Calculated properties

formula	system	method	remark	result
magnesium and titanium co-doped zinc blende GaN, 16.7 at.% Mg and 16.7 at.% Ti on the cation sublattice	σ = 0, single SQS configuration, Ga<sub>32</sub>Mg<sub>8</sub>Ti<sub>8</sub>N<sub>48</sub>	HSE06 on r2SCAN+rVV10 geometries	this method missed its lab check	computed E<sub>gap</sub> (counting any defect levels) 3.09 eV
cubic rocksalt (B1) AlN with calcium and tantalum substituting 25% and 12.5% of the cations, respectively	σ = 0, single SQS configuration, Al<sub>30</sub>Ca<sub>12</sub>Ta<sub>6</sub>N<sub>48</sub>	HSE06 on r2SCAN+rVV10 geometries	this method missed its lab check	computed E<sub>gap</sub> (counting any defect levels) 2.69 eV
Al<sub>0.75</sub>Sc<sub>0.25</sub>N in the zinc blende structure with magnesium occupying 12.5% of the cation sites and compensating vacancies at 4.17% of the nitrogen sites	σ = 0, single SQS configuration, Al<sub>30</sub>Sc<sub>12</sub>Mg<sub>6</sub>N<sub>46</sub>	HSE06 on r2SCAN+rVV10 geometries	this method missed its lab check	computed E<sub>gap</sub> (counting any defect levels) 2.06 eV
tetragonal (P42/nmc) HfO<sub>2</sub> doped with 6.25 at.% Ce (cation basis)	in-plane lattice fixed to the polar phase's (111) plane at -1% biaxial strain, most stable orientation of this phase, one Hf<sub>30</sub>Ce<sub>2</sub>O<sub>64</sub> special quasirandom structure	HSE06 on r2SCAN+rVV10 geometries	not checked against measurements; the tetragonal cell is distorted, and is tetragonal only on average	computed E<sub>gap</sub> (counting any defect levels) 4.21 eV
orthorhombic molybdenum hexafluoride	-	r2SCAN+rVV10//rev-vdW-DF2	has imaginary modes; on a k-mesh that can miss the band edges	computed E<sub>gap</sub> 4.44 eV
La- and Ta-codoped o-HfO<sub>2</sub> (Pca2₁), La at 12.5% and Ta at 12.5% of the cation sublattice	σ = 0, Hf<sub>24</sub>La<sub>4</sub>Ta<sub>4</sub>O<sub>64</sub> SQS (one configuration), lowest path found for P reversal of 32 f.u., no constraint on the path	HSE06 on r2SCAN+rVV10 geometries	the polar phase is strongly distorted; the saddle is unconfirmed	computed E<sub>gap</sub> (at the transition state) 5.48 eV
180° polarization domain wall on (21-30) in wurtzite-structure BN	array of kinks spaced 2.5 cells apart on an IDB*, wall moves as the kinks move, +4% equibiaxial strain in the (0001) plane	r2SCAN+rVV10	not checked against measurements; small changes of the gap are unreliable	computed E<sub>gap</sub> (of a single domain, on the supercell's k-mesh) 5.94 eV; computed E<sub>gap</sub> (with the walls, on the supercell's k-mesh) 5.95 eV; ΔE<sub>v</sub> (relative to single domain) -0.01 eV; CBM shift with respect to the single domain 0.00 eV
an SnS-type monolayer of SnS	at +2% strain along the zigzag axis with the other axis held, relaxed from a polar start	r2SCAN+rVV10	not checked against measurements	computed E<sub>gap</sub> 1.98 eV